{"compound": "NaSbSeTe", "space_group": "#31", "system": "two-dimensional structure, 1 layer", "method": "PBE+D3(BJ)", "IP [eV]": 4.66}
{"compound": "Mo2SSe3", "space_group": "P3m1", "method": "r2SCAN meta-GGA", "calculated widest DOS gap near the Fermi level EF [eV]": 0.787, "calculated gap between the highest occupied and lowest unoccupied levels [eV]": 0.787}